crystal & system & functional & remark & result \\
\hline
scission of surface-bound CH3C(CH3)NC(CH3)N into surface-bound CH3C(CH3)N and CH3CN on the Co/Si termination of CoSi(100) & - & harmonic transition-state theory on r2SCAN+rVV10//rev-vdW-DF2 & the same calculation in rev-vdW-DF2 missed its lab check on barriers; the slab's lower magnetic state isn't used & log10 of the backward rate constant in s⁻¹ (300 °C, per site at unit coverages) 1.5 \\
O-deficient orthorhombic Pca2_1 HfO2 with uncompensated vacancies on 1.56% of the O sites & (001) film at -2% biaxial strain, Hf32O63 cell, uniform polarization reversal through the tetragonal structure & GGA-PBEsol & not checked against measurements & switching barrier 79.5 meV per formula unit; energy of the reversed state relative to the start, with the dopants left in place 0.1 meV per formula unit; spontaneous polarization (half the charge switched along c) 60.8 μC/cm² \\